Computed values

revTPSS run on Ge2C3 [I-4m2] finished: calculated band gap = 0.88 eV
PET-OMAD-S (machine-learned potential) run on NbSi4C5 [I-4] finished: volume = 11.1 Å³/atom
SCAN run on ordered Sn0.5Ge0.5 [P-3m1] finished: volume = 28.6 Å³/atom
HSE06 run on ordered CaSe0.8Te0.2 [Immm] finished: lowest optical phonon at the zone centre (negative if imaginary) = 68.80 cm⁻¹
r2SCAN run on CsRbCdSnCl6 [R3] finished: hole mass (harmonic mean over directions) = 0.685 m_e
r2SCAN run on K3LuTa2O8 [P-3m1] finished: density = 5.413 g/cm³, mean distance to the nearest neighbour = 2.043 Å, lattice constant a = 6.046 Å, lattice constant c = 7.579 Å, mean distance from the Ta site to its 4 nearest neighbours = 1.852 Å
PBEsol run on silver thioaluminate [P3m1] finished: lowest optical phonon at the zone centre (negative if imaginary) = 48.12 cm⁻¹, mean electronic relative permittivity = 8.032, long-wavelength refractive index (mean over directions) = 2.834, birefringence (extraordinary less ordinary index) = 0.179 [lab value: AgAlS2 (chalcopyrite, I-42d): refractive index = 2.3]
vdW-DF-cx run on kesterite-type copper zinc tin sulphide, [001] axis strained uniaxially by -1.5% finished: calculated band gap = 0.16 eV